Computed values

PET-MAD-S 1.6+D3(BJ) (machine-learned potential) predicts that CdGaAlSTe2Se (P1) has a volume of 28 Å3/atom.